Calculated properties

formula, system, theory, remark, result
supported Mn cluster of 4 atoms on α-SiO₂(101) (cristobalite) with 4.9 single SiOH/nm², "minimum-energy configuration found, non-reacted with the surface", HSE06+D3(BJ)//r2SCAN+rVV10, the same calculation in r2SCAN+rVV10 missed its lab check; rests on an intact structure that is metastable against reacting with the surface; the program warned about an electronic state; its magnetic state differs between methods, cluster binding energy per atom vs. separated adatoms on the surface (positive = bound) 0.51 eV
6-atom rhodium nucleus on the surface of monolayer MoS₂, "minimum-energy configuration found, non-reacted with the surface", HSE06+D3(BJ)//r2SCAN+rVV10, the same calculation in r2SCAN+rVV10 missed its lab check, "cluster binding energy per atom vs. separated adatoms on the surface (positive = bound) 0.67 eV; E_b = (E_slab + n E_atom − E_cluster/slab)/n 3.39 eV; fragmentation energy, N → 4 + 2 atoms, both fragments adsorbed 1.23 eV"